Computed values

crystal  space group  functional  net magnetic moment [μB per atom]
Ba4Fe3CrO8  P-4  r²SCAN  0.00
KMnHS  Cc, No. 9  r²SCAN+rVV10  0.00
GdSeF  P4/nmm, No. 129  r²SCAN  2.33
YbFeB4  Cmmm  r²SCAN  0.00
SrMn<sub>3</sub>O<sub>4</sub>  Pmmm, No. 47  r²SCAN+U  0.00
Mg<sub>2</sub>CoMn<sub>3</sub>O<sub>8</sub>  C2/m, No. 12  r²SCAN  0.57
Ca<sub>2</sub>PtSn  Fm-3m, No. 225  GGA-PBE  0.00
Li2HgO2  I4/mmm  r²SCAN  0.00